Calculated properties

According to r²SCAN, bismuth vanadate (#11) has a shear modulus of elasticity of 44 GPa and an elastic modulus (E) of 106 GPa.